First-principles data

Compound & Symmetry & Theory & Mean interatomic distance between europium and its 8 nearest neighbouring atoms [Å] \\
\hline
CaEu₂La₃Zn₃In₃ & Imm2 & PBEsol & 3.305 \\